Computed values

Hf2Nb3V3S12 (#1) by PBEsol -> average volume per atom 19 Å³ per atom
AlCu (#191), -2.4% uniaxial strain along [1-100] by SevenNet-0 (machine-learned potential) -> strain energy E_s 2.806 meV per atom, uniaxial normal stress (compression negative) -2.408 GPa
Fe2Co3Ge (#164), -3% uniaxial strain along [0001], other dimensions held by HSE06 -> calculated band-gap energy 0.0 eV
KRbH2F4 (I422) by mBEEF -> electron effective mass 0.58 mₑ